Computed values

| formula | symmetry | functional | volumetric mass density [g/cm^3] | mean distance to the closest neighbouring atom [Å] | cell length a [Å] | unit-cell parameter c [Å] | mean distance d_avg of the 6 nearest atoms from the W site [Å] |
|---|---|---|---|---|---|---|---|
| HfWS2Te2 | P3m1 | r²SCAN+rVV10 | 7.938 | 2.584 | 3.590 | 12.78 | 2.603 |